Calculated properties

AuKS (Cmcm, No. 63) | DFT-HSE06 | calculated min. direct gap 3.24 eV | crystal density 5.11 g/cm³ | energy above the convex hull of competing phases 12 meV/atom
I₂Zn (I4̄2d, No. 122) | DFT-HSE06 | calculated min. direct gap 3.99 eV [lab value: I2Zn (I41/acd): band gap = 4.75 eV]